Simulation summary

r2SCAN+rVV10 with HSE06 band edges run on I4/mcm Ta5Si3(110) on Pm-3m RbCaF3(110) (remark: this method failed a lab check: a barrier's change between two metals on one substrate) finished: electron barrier = 1.86 eV, hole barrier = 6.86 eV
r2SCAN+rVV10 with HSE06 band edges run on P-6m2 NbN(10-11) on Pbcn MgNb2O6(100) (remark: this method failed a lab check: a barrier's change between two metals on one substrate) finished: electron barrier = 1.05 eV, hole barrier = 4.13 eV
r2SCAN with HSE06 band edges run on Y3Si5/GaP(110) metal-semiconductor junction (remark: this method failed a lab check: a barrier's change between two contacts on one III–V crystal; this method failed a lab check: a barrier's change between two nitrides or other such compounds on Si or Ge) finished: electron barrier = 1.20 eV, hole barrier = 1.04 eV
r2SCAN with HSE06 band edges run on Ir/diamond(001) metal-semiconductor junction (remark: this method failed its lab check) finished: electron barrier = 4.39 eV, hole barrier = 0.91 eV
r2SCAN with HSE06 band edges run on ScSe/H-terminated diamond(111) metal-semiconductor junction (remark: this method failed its lab check) finished: electron barrier = 4.80 eV, hole barrier = 0.50 eV
r2SCAN+rVV10 with HSE06 band edges run on I4/mmm NbPd3(112) on R-3 ZnPtF6(01-12) (remark: this method failed a lab check: a barrier's change between two metals on one substrate) finished: electron barrier = 1.60 eV, hole barrier = 2.67 eV
r2SCAN with HSE06 band edges run on TiGe2/InGaP2(110) metal-semiconductor junction (remark: this method failed a lab check: a barrier's change between two contacts on one III–V crystal; this method failed a lab check: a barrier's change between two nitrides or other such compounds on Si or Ge) finished: electron barrier = 0.70 eV, hole barrier = 1.04 eV
r2SCAN+rVV10 with HSE06 band edges run on Fd-3m SrPd2(100) on Pm-3m SrTiO3(100) (remark: this method failed a lab check: a barrier's change between two metals on one substrate) finished: electron barrier = 0.11 eV, hole barrier = 3.23 eV
r2SCAN+rVV10 with HSE06 band edges run on MoSe2 monolayer on a VN(100) electrode (remark: this method failed a lab check: a barrier's change between two contacts, against spectra) finished: electron barrier = 0.348 eV, hole barrier = 1.457 eV
r2SCAN with HSE06 band edges run on AuIn2/AlP(001) metal-semiconductor junction (remark: this method failed its lab check) finished: electron barrier = 0.95 eV, hole barrier = 1.31 eV
r2SCAN+rVV10 with HSE06 band edges run on Pm-3m CuAu3(100) on P42/nmc ZrO2(001) (remark: this method failed a lab check: a barrier's change between two metals on one substrate) finished: electron barrier = 1.42 eV, hole barrier = 4.27 eV
r2SCAN+rVV10 with HSE06 band edges run on P4/mbm Ta3B2(100) on Cmc21 Ag2GeS3(110) (remark: this method failed a lab check: a barrier's change between two metals on one substrate) finished: electron barrier = 0.35 eV, hole barrier = 1.27 eV
r2SCAN+rVV10 with HSE06 band edges run on P63mc MoN(10-10) on I-43m Li3NbO4(100) (remark: this method failed a lab check: a barrier's change between two metals on one substrate) finished: electron barrier = 0.83 eV, hole barrier = 4.65 eV
r2SCAN with HSE06 band edges run on Au3Zn on Ga2AsP(001) (remark: this method failed its lab check) finished: electron barrier = 1.32 eV, hole barrier = 0.49 eV
r²SCAN run on NiSi2(110)/Si(110) interface with Ge substituted for Si, 1.59 x 10^14 cm^-2 (remark: an idealized interface; this method failed its lab check) finished: electron barrier = 0.33 eV, hole barrier = 0.45 eV
r2SCAN+rVV10 with HSE06 band edges run on Pm-3m LuPd(111) on I4122 CdAs2(100) (remark: this method failed a lab check: a barrier's change between two metals on one substrate) finished: electron barrier = 0.27 eV, hole barrier = 0.64 eV